Formula  Case  Theory  Remark  C_Q(⁷¹Ga) [MHz]
amorphous InGaZnO4  Ga atom (bonded to 4 O; 3.20 Å from the defect) at an O vacancy holding one H (charge +1; as H on metal; the missing O was bonded to 1 Ga and 2 Zn; nearest metals Ga at 1.7 Å, Zn at 2.2 Å, Zn at 2.3 Å, Ga at 3.2 Å and Ga at 3.4 Å)  LAK on r2SCAN geometries  such values missed their lab check; a learned potential made the glass  -27.2